Simulation summary

interstitial La in amorphous CaMgSi2O6, charge +3, mean over cells' lowest sites
functional: r²SCAN
remark: a learned potential made the glass
QTAIM charge of La: 2.23 e
total magnetic moment: 0.0 μB

interstitial La in amorphous Ru70Ta30, relaxed from the largest voids, mean over sites
functional: r²SCAN
remark: a learned potential made the glass
q_Bader(La) at the energy minimum: 1.04 e
atomic volume of La at its relaxed site from Bader analysis: 17.9 Å³
m_La at the local minimum: 0 μB
shortest La–X distance (X = any atom), relaxed geometry: 2.64 angstrom